First-principles data

Q: What does HISS give for oxygen-vacancy–hydrogen complex near the interface of an amorphous Al2O3 film on amorphous InGaZnO4 (within non-crystalline Al2O3, 0.6 Å from interface no. 1) (remark: one site in one model; a lower structure may be missing; the passivant doesn't stay bonded at the defect; its depth differs with its charge; not checked against measurements)?
A: The binding energy (positive if bound) relative to a free H atom (Fermi level at the VBM of amorphous InGaZnO4) is 5.93 eV, the binding energy (positive if bound) relative to a free H atom (Fermi level at mid-gap of amorphous InGaZnO4) is 4.16 eV and the binding energy (positive if bound) relative to a free H atom (Fermi level at the CBM of amorphous InGaZnO4) is 2.38 eV.

Task: estimate the HISS result for Sn on Ga's site with added H near the interface of amorphous Al2O3 on amorphous InGa3Zn2O8 (6.3 Å into the amorphous InGa3Zn2O8 from interface 1) (remark: one site in one model; not checked against measurements).
Answer: binding energy (positive if bound) relative to a free H atom (charge +1 before and after) 1.22 eV

Q: What does HISS give for oxygen-vacancy–hydrogen complex near the interface of an amorphous SiO2 film on amorphous InGaZnO4 (within non-crystalline InGaZnO4, 2.2 Å from interface no. 1) (remark: one site in one model; the passivant doesn't stay bonded at the defect; not checked against measurements)?
A: The binding energy (positive if bound) relative to a free H atom (charge +1 before and after) is 3.60 eV and the binding energy (positive if bound) relative to a free H atom (Fermi level at the CBM of amorphous InGaZnO4) is 2.39 eV.

Q: What does r2SCAN meta-GGA give for a Si dangling bond (backed by two C and one N) with added H near the interface of nitrided SiO2 on 4H-SiC(11-20) (site 0.7 Å into 4H-SiC from slab interface 1) (remark: one site in one model; a lower structure may be missing; the same calculation in HSE06 missed its lab check)?
A: The binding energy (positive if bound) relative to a free H atom (charge 0 before and after) is 3.97 eV, the binding energy (positive if bound) relative to a free H atom (Fermi level at the VBM of 4H-SiC) is 3.06 eV, the binding energy (positive if bound) relative to a free H atom (Fermi level at mid-gap of 4H-SiC) is 3.97 eV and the binding energy (positive if bound) relative to a free H atom (Fermi level at the CBM of 4H-SiC) is 3.73 eV.